Task: estimate the optB88-vdW//rev-vdW-DF2 result for the reaction Ir(EtCp)(cod)* → Ir(cod)* + (EtCp)* on Ir(111) precovered with 1.2 (EtCp) per nm² (1.61 nm² cell, cod: 1,5-cyclooctadiene) (remark: the same calculation in rev-vdW-DF2 missed its lab check on clean surfaces' barriers; the barrier may be too high, as the path starts above the reactants' lowest state; any barrier to entering the layer is left out; the saddle is mainly another motion than the bond's breaking).
Answer: transition-state energy referenced to the vapour-phase reactant -0.30 eV

Task: estimate the RPBE//rev-vdW-DF2 result for *SiCl₂ → *SiCl + *Cl on the Si/Ti-terminated Ti₅Si₃(0001) facet (remark: its magnetic state may differ from rev-vdW-DF2's; the program warned about an electronic state; the barrier may be too low, as DFT didn't follow the whole path; the saddle is mainly another motion than the bond's breaking).
Answer: transition-state energy referenced to the vapour-phase reactant -2.13 eV

Q: What does RPBE//rev-vdW-DF2 give for the reaction Cu(acac)2* → Cu(CH3C(O)CHC(CH2)O)(acac)* + H* on Al-terminated θ-CuAl2(001) precovered with 2.7 CH3CH(CH2)CH3 per nm² (1.83 nm² cell, acac: acetylacetonate) (remark: the surface itself rearranges; the search may have missed a lower arrangement of the layer)?
A: The transition-state energy referenced to the vapour-phase reactant is 1.23 eV.

Task: estimate the optB88-vdW//rev-vdW-DF2 result for MoOCl₄* dissociation to MoCl₄* + O* on C₂H₅/Mo(110) with 3.6 C₂H₅ species/nm² (1.12 nm² cell) (remark: the same calculation in rev-vdW-DF2 missed its lab check on clean surfaces' barriers; the barrier may be too high, as the path starts above the reactants' lowest state; the layer rearranges into a higher form than its reference, and a lower one may exist).
Answer: transition-state energy referenced to the vapour-phase reactant -5.22 eV and ΔΔE_TS (covered − clean, each vs. gas phase) 0.65 eV

Task: estimate the RPBE//rev-vdW-DF2 result for the surface reaction Co(CH₂CHCH₂)(CO)₃_ads → Co(CO)₃_ads + CH₂CHCH₂_ads at the Al/Co-terminated (110) surface of CoAl (remark: the program warned about an electronic state).
Answer: transition-state energy referenced to the vapour-phase reactant 1.19 eV

Task: estimate the RPBE//rev-vdW-DF2 result for the reaction Ni(PF3)4* → Ni(PF3)3* + PF3* on Ni/Si-terminated NiSi(111).
Answer: transition-state energy referenced to the vapour-phase reactant 1.81 eV

Task: estimate the rev-vdW-DF2 result for the elementary step SiH₂Cl₂* + * → SiH₂Cl* + Cl* on Ni(111) (remark: this method missed its lab check; it probably has a faster way to split; only an estimate, as no saddle converged; a reactant or product has no intact minimum).
Answer: transition-state energy referenced to the vapour-phase reactant -0.30 eV

Task: estimate the RPBE//rev-vdW-DF2 result for the reaction SiH3Cl* → SiH3* + Cl* on Si-terminated NiSi2(111) precovered with 3.3 (EtCp) per nm² (1.54 nm² cell) (remark: the layer has a lower arrangement that the search missed; the barrier may be too high, as the path starts above the reactants' lowest state; the surface itself rearranges; the search may have missed a lower arrangement of the layer).
Answer: transition-state energy referenced to the vapour-phase reactant 2.04 eV

Task: estimate the RPBE//rev-vdW-DF2 result for the reaction Ti(N(CH3)2)4* → Ti(N(CH3)2)3* + N(CH3)2* on Si-terminated C54-TiSi2(111) precovered with 17.6 Ti per nm² (1.82 nm² cell) (remark: the barrier may be too high, as the path starts above the reactants' lowest state; the program warned about an electronic state).
Answer: transition-state energy referenced to the vapour-phase reactant 0.03 eV

Task: estimate the rev-vdW-DF2 result for the reaction AlH(CH3)F* → AlHF* + CH3* on Al/Ir-terminated IrAl(110) (remark: this method missed its lab check).
Answer: transition-state energy referenced to the vapour-phase reactant -2.20 eV

Q: What does RPBE//rev-vdW-DF2 give for the reaction Zn(C2H5)Cl* → ZnCl* + C2H5* on Ru(0001) (remark: only an estimate, as no saddle converged; a reactant or product has no intact minimum)?
A: The transition-state energy referenced to the vapour-phase reactant is 0.24 eV.

Q: What does RPBE//rev-vdW-DF2 give for the decomposition step of surface-bound cyclic CH₂CH₂CH₂CH₂CH₂CH₂ to cyclic CH₂CH₂CH₂CH₂CH₂CH plus adsorbed H on Cu(111)?
A: The transition-state energy referenced to the vapour-phase reactant is 2.13 eV.

Task: estimate the r2SCAN+rVV10//rev-vdW-DF2 result for the elementary step SiHI₃* → SiHI₂* + I* on the Si-terminated (011) surface of IrSi (axes b < a < c) (remark: the same calculation in rev-vdW-DF2 missed its lab check; it probably has a faster way to split; a reactant or product has no intact minimum).
Answer: transition-state energy referenced to the vapour-phase reactant -0.69 eV

Q: What does optB88-vdW//rev-vdW-DF2 give for the surface reaction SiH₂I₂_ad → SiHI₂_ad + H_ad on Si-terminated MoSi₂(112) (tetragonal phase) in the presence of 12.1 coadsorbed O per nm² (1.24 nm² cell) (remark: the same calculation in rev-vdW-DF2 missed its lab check on clean surfaces' barriers; the layer has a lower arrangement that the search missed; the surface itself rearranges; may include a further rebuilding of the surface)?
A: The transition-state energy referenced to the vapour-phase reactant is 0.19 eV.

Q: What does RPBE//rev-vdW-DF2 give for splitting of chemisorbed SiBrCl₃ into adsorbed SiCl₃ and a bromine adatom on Si-terminated TaSi₂(10-12)?
A: The transition-state energy referenced to the vapour-phase reactant is 0.88 eV.

Q: What does RPBE//rev-vdW-DF2 give for the dissociation step *Rh(CH₂CHCH₂)₃ → *Rh(CH₂CHCH₂)₂ + *CH₂CHCH₂ on the (111) facet of Rh (remark: it probably has a faster way to split; the saddle is mainly another motion than the bond's breaking)?
A: The transition-state energy referenced to the vapour-phase reactant is 0.82 eV.

Task: estimate the r2SCAN+rVV10//rev-vdW-DF2 result for the decomposition of adsorbed TaBr₅ to adsorbed TaBr₄ and adsorbed Br on the nitrogen-terminated (10-11) face of ε-TaN (remark: the same calculation in rev-vdW-DF2 missed its lab check; it probably has a faster way to split; a reactant or product has no intact minimum).
Answer: transition-state energy referenced to the vapour-phase reactant -4.88 eV

Q: What does r2SCAN+rVV10//rev-vdW-DF2 give for the reaction Si3H8* → SiH3SiHSiH3* + H* on Co/Si-terminated CoSi2(110) (remark: the same calculation in rev-vdW-DF2 missed its lab check; a lower path, on which other bonds change too, may exist; it probably has a faster way to split; only an estimate, as no saddle converged; a reactant or product has no intact minimum)?
A: The transition-state energy referenced to the vapour-phase reactant is -0.33 eV.

Task: estimate the RPBE//rev-vdW-DF2 result for the reaction C2H6* → C2H5* + H* on Al/Ni-terminated NiAl(110).
Answer: transition-state energy referenced to the vapour-phase reactant 1.76 eV

Q: What does RPBE//rev-vdW-DF2 give for the elementary step SiCl₂F₂* → SiCl₂F* + F* on the Si-terminated (011) surface of PtSi (axes b < a < c)?
A: The transition-state energy referenced to the vapour-phase reactant is 1.21 eV.